crystal  space group  functional  volume [Å³/atom]
tetragonal BaLa$_2$O$_2$  I4/mmm, tetragonal  HSE06  34.7